Computed values

r2SCAN meta-GGA predicts that Sr₂LaGaS₅ (P1̄, No. 2) has a calculated direct gap E_g^dir of 3.11 eV.
r2SCAN+rVV10 predicts that RePdP₂ (Pmc2₁, No. 26) has a magnetic moment of 0.00 μ_B/atom.
GGA-PBEsol gives V7Tc7Ni3Al4B14 (Amm2) a formation energy per atom of -0.66 eV atom⁻¹.
r2SCAN meta-GGA gives Ti₆Co₂AuC₆ (Cmme, No. 67) an average volume per atom of 10.9 Å3/atom.